DFT results

Crystal & Symmetry & System & Method & Remark & Result \\
\hline
V2SrO5 & Pmmn & gap: HSE06, wavelength: 319, thickness: 500 & r2SCAN+U & - & computed Kane energy of the transition across the least direct gap 0.00 eV \\
LiAgHgI4 & I-4 & - & r2SCAN+rVV10 & - & volume 35.9 Å³/atom \\
SnHgCu2Te3Se & Cm & - & HSEsol & - & computed least direct gap 0.36 eV; computed band gap with spin-orbit coupling 0.18 eV; density 6.76 g/cm³; energy above competing phases 9 meV/atom \\
V2Al4O9 & P-3c1 & - & r2SCAN+U & - & volume 9.1 Å³/atom \\
V5O9B & Cmc2_1 & - & r2SCAN+U & - & largest atomic moment 1.52 μB; magnetisation 0.00 T; lead of parallel spins over the best other order -6 meV per magnetic atom \\
3R-In2ZnS4 & - & - & phonons at Γ and the response to a field (r2SCAN+rVV10) & - & static permittivity, as AMSET was given it 11.9; polar phonon's effective energy 32 meV \\
ThY8N6 & R-3 & - & phonons alone in r2SCAN, at 300 K & - & mean free path of electrons at 300 K in r2SCAN 7.5 nm \\
AlZnSbTe & R3m & (01-15) facet & DFT-r2SCAN & may be polar & surface energy 0.67 J/m2 \\
ZrSc3N3 & I-43m & - & isotropic Eliashberg theory in r2SCAN & - & superconducting temperature by isotropic Eliashberg theory in r2SCAN, with any correction for spin-orbit coupling 0.0 K \\
BaMn2(PO4)2 & R-3 & - & r2SCAN+U & - & net magnetic moment 0.00 μB/atom \\
ordered Mg0.25Cd0.75Te & P-43m & (110) facet & r2SCAN+rVV10 & - & surface energy 0.40 J/m2 \\
SnTi2CaO6 & Amm2 & (011) facet & DFT-r2SCAN & - & surface energy 0.95 J/m2 \\
TaZrC2 & R-3m & - & r2SCAN, for the best-conducting or the mean polarisation & above a zero of ε1 at 1.88 eV that is too damped to count & energy of the lowest plasmon for the best-conducting or the mean polarisation 17.62 eV \\
Ag3O & P-31m & - & DFT-r2SCAN & - & shear modulus 31 GPa; Young's modulus 86 GPa \\
Ca5Al2As6 & Pbam & - & DFT-r2SCAN & - & computed Kane energy of the transition across the least direct gap 0.03 eV \\
Ba3RhC3N3 & P6_3/m & - & DFT-r2SCAN & - & density 4.55 g/cm³; energy above competing phases -94 meV/atom; cohesive energy 5.62 eV/atom \\